Computed values

Crystal	Symmetry	System	Method	Remark	Migration barrier at a hydrostatic volumetric strain of -1.5% [eV]
polar orthorhombic HfO2	Pca21	Vac(O)-mediated S(O) diffusion, path: the lowest for long-range travel along one line, charge 0	DFT (r2SCAN)	a rival form or path lies close; it may have changed its form; not checked against measurements	2.866